Calculations on Sc6IrCo5 (Cmmm) with HSE06 (remark: doubtful: it includes the strain energy of another functional's geometry) yield a formation enthalpy of -0.61 eV/atom.

With PBEsol, we obtain for orthorhombic Y₃Li₅ (Amm2) a formation enthalpy of 0.18 eV/atom.

Calculations on rhombohedral Pt₃Te₂Se (R32) with mBEEF yield a formation enthalpy of -0.21 eV/atom.

Calculations on rhombohedral Hf₅N₄ (R3̄m) with PET-OMAD-S (machine-learned potential) yield a formation enthalpy of -1.75 eV/atom.

Calculations on orthorhombic Al₂Au₂U (Cmme) with SevenNet-0 (machine-learned potential) (remark: not the ground state) yield a formation enthalpy of -0.35 eV/atom.

Calculations on TiRe2S3Se3 (Cm) with rVV10 yield a formation enthalpy of -0.68 eV/atom.

Calculations on orthorhombic Au₄TiHf₃ (Fmm2) with r2SCAN yield a formation enthalpy of -0.50 eV/atom.

With GAM, we obtain for trigonal MnTlAsI₆ (P312) (remark: doubtful: it includes the strain energy of another functional's geometry) a formation enthalpy of -0.50 eV/atom.

With MACE-MPA-0+D3(BJ) (machine-learned potential), we obtain for monoclinic TaLaSr₂O₆ (C2/m) a formation enthalpy of -3.34 eV/atom.

With HSE06, we obtain for trigonal Al₂V₃Ti₅N₆ (P3m1) a formation enthalpy of -1.36 eV/atom.

With r2SCAN+D3(BJ), we obtain for tetragonal V₃S₂ (I4/mmm) a formation enthalpy of -0.88 eV/atom.

Calculations on VB2F8 (C2/m) with r2SCAN+D3(BJ) yield a formation enthalpy of -3.00 eV/atom.

Calculations on cubic Sn₄Ru₄Sr₃ (I4̄3m) with PET-OMat-S (machine-learned potential) yield a formation enthalpy of -0.30 eV/atom.

Calculations on hexagonal CoHfYAs₂ (P6₃mc) with PBEsol yield a formation enthalpy of -1.15 eV/atom.

Calculations on hexagonal Al₃NiCa₃Si₂ (P6̄2m) with r2SCAN+rVV10 yield a formation enthalpy of -0.49 eV/atom.

Calculations on hexagonal NbSc₂B₆ (P6/mmm) with HSE06 yield a formation enthalpy of -0.99 eV/atom.

With rMS-RPBEl, we obtain for LaO2 (P-1) (remark: doubtful: it includes the strain energy of another functional's geometry) a formation enthalpy of -2.71 eV/atom.

With r2SCAN, we obtain for trigonal Bi₂SrBa₂ (P3̄m1) a formation enthalpy of -1.10 eV/atom.

With PBEsol, we obtain for tetragonal AlPt₂Ti (P4/mmm) a formation enthalpy of -0.98 eV/atom.

Calculations on triclinic Ir₈NbTa₃ (P1) with LDA (remark: doubtful: it includes the strain energy of another functional's geometry) yield a formation enthalpy of -0.58 eV/atom.

Calculations on Sn2TiO4 (P42/mbc) with PBEsol yield a formation enthalpy of -2.10 eV/atom.

With r2SCAN, we obtain for monoclinic copper germanate (CuGeO₃) (P2₁/c) a formation enthalpy of -1.32 eV/atom.

With OFR2, we obtain for trigonal Nb₃TiC₂As₂ (P3m1) (remark: doubtful: it includes the strain energy of another functional's geometry) a formation enthalpy of -0.86 eV/atom.

Calculations on Ti2Si (I4/mcm) with PBEsol yield a formation enthalpy of -0.74 eV/atom.

Calculations on orthorhombic PbSn₃In₂Fe₆ (Imm2) with PET-OMat-S (machine-learned potential) (remark: not the ground state) yield a formation enthalpy of 0.08 eV/atom.

Calculations on monoclinic AlGa₂ScO₆ (C2/c) with LDA (remark: doubtful: it includes the strain energy of another functional's geometry) yield a formation enthalpy of -2.84 eV/atom.

With SevenNet-l3i5 (machine-learned potential), we obtain for La2Ir2RuNi (C2/m) a formation enthalpy of -0.50 eV/atom.

With r2SCAN, we obtain for rhombohedral TlOsO₃ (R3̄) (remark: doubtful: it includes the strain energy of another functional's geometry) a formation enthalpy of -0.96 eV/atom.

Calculations on TaVMo (P4/nmm) with TM (remark: doubtful: it includes the strain energy of another functional's geometry) yield a formation enthalpy of -0.08 eV/atom.

Calculations on cubic In₄CdZn₃La₄Mg₄ (P4̄3m) with PBEsol yield a formation enthalpy of -0.38 eV/atom.

With SevenNet-0 (machine-learned potential), we obtain for cubic ReEuBa₂O₆ (Fm3̄m) (remark: not the ground state) a formation enthalpy of -2.50 eV/atom.

With r2SCAN, we obtain for Bi2Si2O7 (C2/m) a formation enthalpy of -2.28 eV/atom.